Simulation summary

Cu (Fm-3m), interstitial H paired with F substituting for Cu, 108-site supercell | r2SCAN (remark: not checked against measurements; only an order of magnitude, with no vibrational entropy) | log10 of the equilibrium association constant K = [XY]/([X][Y]) in dilute solution at 100 °C (pair and free-solute concentrations per host atom) 3.4 | log10 of the equilibrium association constant K = [XY]/([X][Y]) in dilute solution at 400 °C (pair and free-solute concentrations per host atom) 1.7
Al (Fm-3m), interstitial O paired with Mn substituting for Al, 108-site supercell | PBEsol on rescaled r²SCAN geometries (remark: not checked against measurements; takes r2SCAN's k-mesh correction, which is too large for this functional; may not be converged with the k-mesh; only an order of magnitude, with no vibrational entropy) | log10 of the equilibrium association constant K = [XY]/([X][Y]) in dilute solution at 100 °C (pair and free-solute concentrations per host atom) 1.9 | log10 of the equilibrium association constant K = [XY]/([X][Y]) in dilute solution at 400 °C (pair and free-solute concentrations per host atom) 1.6